Relaxed structures from a DFT study of these cases:
- an O vacancy with added 2 F near the interface of amorphous HfO2 on amorphous Al2O3
- an O vacancy near the interface of amorphous HfO2 on amorphous Al2O3

They can include metastable forms and reference structures, such as a clean host or a free molecule. Learned potentials proposed many of the starting structures, and made any amorphous part.

A periodic cell (Al52F2Hf40O157), relaxed in HSE06:
251
Lattice="11 0 0 0 11 0 0 0 23.3476" pbc="T T T"
Al 3.329 7.144 0.044
O 0.777 4.499 0.156
Hf 0.075 6.531 0.247
Hf 1.197 9.476 0.334
Hf 4.712 2.273 0.439
O 2.422 0.146 0.522
O 9.687 3.079 0.525
O 3.775 5.438 0.546
O 7.144 7.257 0.615
Hf 8.179 1.839 0.814
Hf 4.526 9.984 0.985
Hf 8.1 8.936 1.099
O 1.739 7.591 1.221
O 10.071 8.195 1.153
O 4.44 7.784 1.356
O 8.582 10.967 1.441
O 7.509 4.976 1.581
O 0.985 1.919 1.651
Hf 5.419 5.778 1.804
O 6.318 9.789 1.811
O 5.08 3.721 1.942
O 4.403 1.097 1.989
O 10.246 5.641 2.031
Hf 0.095 3.742 2.146
O 0.872 9.851 2.333
O 7.036 1.734 2.58
Hf 2.287 0.647 2.719
O 3.429 9.878 2.655
O 1.68 4.364 3.032
Hf 3.001 7.927 3.105
Hf 10.773 8.222 3.12
O 8.469 9.027 3.161
Hf 8.472 5.256 3.345
O 4.044 6.229 3.406
O 6.658 6.484 3.439
Hf 7.35 10.87 3.361
O 9.542 3.463 3.514
Hf 5.244 2.553 3.64
O 1.296 7.072 3.748
O 3.421 1.721 4.083
O 9.5 6.944 4.166
O 7.05 3.943 4.268
O 8.949 0.551 4.399
O 1.149 0.836 4.365
O 4.454 4.137 4.568
Hf 2.567 5.112 4.616
Hf 7.559 7.95 4.736
O 6.418 9.726 4.774
O 10.816 9.073 4.929
Hf 8.378 2.467 5.001
O 3.27 8.409 4.999
O 6.435 1.496 5.073
Hf 5.754 5.572 5.316
Hf 10.678 0.036 5.439
O 1.799 3.485 5.573
O 7.833 5.96 5.564
O 5.828 7.534 5.798
Hf 2.521 1.525 5.975
O 4.07 0.12 6.116
O 10.117 5.028 6.138
Hf 10.575 7.148 6.1
Hf 4.676 9.195 6.088
O 10.202 1.983 6.192
O 1.357 6.03 6.159
O 8.656 8.488 6.283
O 3.873 5.702 6.453
O 4.179 2.6 6.655
O 1.323 10.972 6.725
O 8.132 3.175 6.838
Hf 5.596 1.135 7.145
Hf 0.688 4.079 7.135
O 6.277 4.993 7.215
O 9.833 10.55 7.332
Hf 8.39 5.091 7.356
O 0.922 8.213 7.356
O 7.656 0.712 7.451
Hf 2.54 6.991 7.692
Hf 7.901 9.69 7.682
O 5.881 10.029 7.691
O 1.651 2.336 7.873
Hf 4.576 4.147 7.862
O 9.755 6.727 7.912
O 3.744 8.621 7.894
Hf 9.272 1.763 8.087
O 2.093 5.029 8.317
Hf 0.59 10.027 8.333
O 5.943 2.652 8.457
O 10.095 3.778 8.509
F 7.337 7.573 8.465
O 4.161 0.858 8.86
O 4.499 5.899 9.24
O 10.691 0.763 9.377
O 3.744 3.377 9.548
O 8.037 5.471 9.481
O 8.54 9.534 9.542
O 2.098 10.551 9.526
Hf 4.31 9.862 9.568
Hf 2.345 1.744 9.708
O 8.302 2.377 9.777
O 2.149 7.094 9.842
Hf 9.451 7.383 9.785
O 0.007 8.674 9.889
Hf 6.26 6.456 10.13
Hf 2.779 5.187 10.234
O 5.753 8.457 10.243
Hf 5.455 2.153 10.371
O 5.886 0.045 10.494
Hf 9.211 3.973 10.474
O 1.529 3.677 10.594
O 5.853 4.148 10.764
O 10.326 5.979 10.942
Hf 7.232 9.709 11.107
O 8.082 7.671 11.241
O 3.395 9.252 11.232
O 3.732 1.659 11.316
Hf 1.543 8.703 11.3
Hf 10.322 0.623 11.356
O 1.313 1.325 11.598
O 10.26 2.682 11.649
O 8.325 0.367 11.799
Al 0.923 3.141 12.14
O 6.279 6.209 12.127
O 8.288 4.364 12.204
F 3.193 5.701 12.225
O 0.085 9.956 12.214
Al 6.528 4.325 12.343
O 6.422 2.364 12.614
Al 10.741 6.143 12.67
Al 2.795 1.185 12.752
O 1.2 7.259 12.751
Al 7.504 7.237 12.971
O 7.09 9.055 13.032
O 0.537 4.64 13.106
Al 8.195 1.449 13.255
O 2.162 2.817 13.431
O 9.114 6.362 13.543
O 2.147 10.588 13.45
O 4.338 0.628 13.61
O 10.016 0.863 13.591
Al 2.774 6.629 13.728
Al 0.42 10.697 13.988
Al 5.654 1.641 14.069
O 6.661 4.543 14.1
Al 8.452 4.588 14.078
O 3.527 8.216 14.059
O 8.765 2.841 14.257
Al 3.649 10.065 14.308
O 7.061 0.556 14.386
O 4.386 5.868 14.502
Al 6.901 9.784 14.629
Al 1.5 4.043 14.691
O 6.787 7.262 14.755
Al 10.281 2.122 14.987
Al 4.948 7.559 15.017
O 0.844 1.173 15.138
O 1.939 5.809 15.089
Al 5.361 4.609 15.23
O 5.259 9.5 15.242
O 10.791 9.642 15.254
O 5.213 2.763 15.432
O 10.859 3.812 15.447
O 8.208 9.213 15.671
O 3.231 10.903 15.838
O 8.492 5.21 15.856
Al 8.214 7.342 15.912
O 2.446 3.225 16.023
Al 2.267 1.377 16.098
O 9.985 7.104 16.247
O 9.55 1.199 16.293
Al 9.324 10.408 16.412
Al 10.278 5.211 16.495
Al 0.067 8.465 16.538
O 4.336 7.339 16.676
Al 2.299 6.263 16.827
O 5.859 4.904 16.937
Al 4.381 10.35 17.089
Al 5.532 2.381 17.199
O 1.65 7.938 17.163
O 7.265 2.876 17.381
Al 7.645 4.695 17.362
O 0.756 5.54 17.402
O 5.413 0.706 17.526
O 7.374 7.156 17.503
Al 8.5 1.654 17.591
O 10.375 9.705 17.672
O 8.044 10.972 17.678
O 2.571 1.578 17.801
Al 2.578 3.414 17.809
Al 5.63 7.607 17.818
O 3.221 5.193 17.926
O 9.636 4.415 18.003
O 5.522 9.317 18.034
O 2.967 10.089 18.234
O 4.44 3.181 18.45
Al 4.925 4.987 18.502
Al 2.134 8.667 18.707
Al 6.825 10.299 18.705
O 1.209 3.552 18.973
O 9.145 2.067 19.147
Al 0.188 5.04 19.061
O 7.636 5.141 19.101
O 5.341 6.594 19.202
Al 2.705 0.521 19.29
Al 8.011 7.001 19.296
Al 10.715 10.389 19.266
O 7.61 8.881 19.513
O 0.876 0.653 19.558
Al 8.842 3.856 19.608
O 9.723 6.937 19.557
O 0.708 9.004 19.705
O 1.122 6.262 20.004
O 3.072 7.921 19.967
O 6.722 0.434 20.142
Al 1.02 2.317 20.216
O 2.767 1.994 20.338
O 5.37 4.451 20.307
Al 3.993 3.217 20.415
O 9.471 10.793 20.412
Al 8.285 1.29 20.544
Al 0.022 7.576 20.481
O 10.297 4.222 20.57
O 3.797 10.644 20.567
Al 2.703 6.317 20.806
O 7.856 3.058 20.875
Al 5.744 6.107 21.009
O 7.281 6.998 21.031
O 2.998 4.541 21.139
Al 7.258 8.741 21.224
Al 3.995 8.886 21.167
Al 5.301 0.309 21.279
O 5.085 2.253 21.442
O 5.67 9.374 21.573
Al 6.404 3.501 21.662
O 4.335 6.968 21.738
O 0.493 2.407 21.92
O 0.116 8.092 22.193
Al 9.55 10.645 22.158
O 8.504 1.036 22.316
Al 10.395 3.858 22.368
O 6.406 5.111 22.441
O 8.409 9.316 22.443
O 1.962 6.346 22.459
O 9.471 5.536 22.731
O 3.136 8.948 22.812
Al 2.529 4.554 22.914
O 0.096 10.946 22.891
O 5.194 0.387 23.048
O 2.845 2.793 23.236
Al 1.363 1.541 23.273
O 6.639 2.726 23.301
Al 7.81 5.742 23.329
